{"formula": "Cs2Sn2Cl5Br", "sg": "Cmmm", "xc": "PET-OMAD-S (machine-learned potential)", "lowest Γ-point phonon frequency excluding acoustic modes (imaginary reported as negative) [1/cm]": -29.82}
{"formula": "GeSi2O6", "sg": "C222", "case": "+1.6% uniaxial strain along [001], other dimensions held", "xc": "GLLB-SC", "calculated Eg^dir [eV]": 7.644}
{"formula": "LaBiTi2O6", "sg": "P4/mmm", "xc": "SevenNet-l3i5 (machine-learned potential)", "remark": "without LO-TO splitting", "highest phonon wavenumber at q = 0 (without LO–TO splitting) [1/cm]": 645}
{"formula": "Ga2GeSiO7", "sg": "Cm", "xc": "PBEsol0", "calculated Eg^dir [eV]": 4.973}
{"formula": "Bi4PO4Br", "sg": "C2/m", "xc": "SevenNet-0 (machine-learned potential)", "bulk modulus K [GPa]": 67}
{"formula": "HfWAl", "sg": "P-6m2", "case": "on the lattice of TiWAl", "xc": "PW91", "calculated band gap [eV]": 0.00}
{"formula": "PbHgSe2", "sg": "Cm", "xc": "rev-vdW-DF2", "remark": "doubtful", "hole effective mass (harmonic mean over directions) [mₑ]": 0.533}
{"formula": "CoPt2NiSi2", "sg": "R-3m", "xc": "r²SCAN", "remark": "doubtful: it includes the strain energy of another functional's geometry", "formation enthalpy [eV/atom]": -0.24}